Calculated properties

| Formula | Symmetry | Theory | Result |
|---|---|---|---|
| TlCl3 (thallium trichloride) | P63/m, no. 176 | r2SCAN+rVV10 | mean atomic volume 28.0 A^3/atom |
| AgCmO2 | R-3m | r2SCAN | max. atomic moment 6.39 μB; volume magnetization μ_0M 0.00 T; energetic preference for ferromagnetism over the lowest-lying alternative ordering -24 meV per magnetic atom |